First-principles data

* C2 on Rh(111): rev-vdW-DF2 shortest interfacial C–Rh bond, adsorbate C to surface Rh 1.98 Å, C–C bond length in the adsorbate 1.39 Å